Computed values

a-Al<sub>2</sub>O<sub>3</sub> functionalized with OH at 7.2 groups/nm², C atom (in a molecule with no bond to the surface; bonded to 3 C and Ru; one of 3 alike) of intact adsorbed (2,4-dimethylpentadienyl)(ethylcyclopentadienyl)ruthenium, areal coverage of 0.90 per square nanometer by HSE06 ΔSCF on r2SCAN+rVV10 geometries (remark: its lab check passed, but had no case like this; one small patch, and a learned potential made the glass; the surface is metastable, as it has a lower form) → C 1s BE (vs. E<sub>vac</sub> of the adsorbate-free surface, one-point calibration to experiment) 290.00 eV
oxygen vacancy near the a-SiO<sub>2</sub>/β-Ga<sub>2</sub>O<sub>3</sub>(-201) interface, 6.1 Å into the β-Ga2O3 from interface 1, at a site bonded to 4 Ga, Fermi level at the VBM of β-Ga2O3, against O2 molecules by r2SCAN (remark: one site in one model; not converged with the cell's size; not checked against measurements) → E<sub>f</sub> (q = +2) 0.32 eV
Mg-doped m-Hf<sub>0.25</sub>Zr<sub>0.75</sub>O<sub>2</sub> (P21/c), 3.12 cat% Mg, with 1.56% compensating O vacancies, no applied stress, one SQS realization with cell contents Zr<sub>24</sub>Hf<sub>7</sub>MgO<sub>63</sub> by HSE06 on r2SCAN+rVV10 geometries (remark: not checked against measurements) → calculated electronic band gap (counting any defect levels) 5.3 eV
non-crystalline In–Ga–Zn oxide with [In]:[Ga]:[Zn] = 1:1:4, O atom (bonded to 4 Zn; 2.91 Å from the defect) at interstitial H (charge -1; as H on metal; nearest metals Zn at 1.8 Å, Ga at 1.8 Å, Zn at 2.2 Å, Zn at 2.5 Å and Zn at 2.7 Å) by r2SCAN (remark: such values missed their lab check; a learned potential made the glass; usually not the lowest form at this charge) → C_Q(¹⁷O) 1.72 MHz, quadrupolar asymmetry parameter η<sub>Q</sub> 0.47